{"formula": "amorphous InGaZnO4 (cooled at 3 K/ps)", "case": "Ga atom (neighbours O at 1.84, 1.84 and 2.02 Å; nearest metal Zn at 2.78 Å; 2.04 Å from the defect) with the most spin in its sphere at an O vacancy (charge +1; the missing O was bonded to 1 In, 1 Ga and 2 Zn; nearest metals Zn at 1.9 Å, Ga at 2.0 Å, In at 2.5 Å, Zn at 2.9 Å and Ga at 3.7 Å)", "xc": "LAK on r2SCAN geometries", "remark": "a learned potential made the glass; this form is never the stable one in HSE06", "atomic s spin population ρ_s in the PAW sphere [electrons]": 0.160, "atomic p spin population (PAW sphere) [electrons]": 0.120, "d contribution to the atomic spin moment inside the PAW sphere [electrons]": 0.000}
{"formula": "amorphous Ga2O3", "case": "Ga atom (neighbours O at 1.84, 1.84, 1.87 and 1.89 Å; nearest metal Ga at 3.11 Å; 2.43 Å from the defect) at interstitial H (charge 0; as unbonded H; nearest metals Ga at 2.4 Å, Ga at 2.4 Å, Ga at 2.5 Å, Ga at 2.7 Å and Ga at 3.0 Å)", "xc": "HSE06 on r2SCAN geometries", "remark": "a learned potential made the glass; this form is never the stable one in HSE06", "atomic s spin population ρ_s in the PAW sphere [electrons]": -0.003, "atomic p spin population (PAW sphere) [electrons]": -0.003, "d contribution to the atomic spin moment inside the PAW sphere [electrons]": 0.003}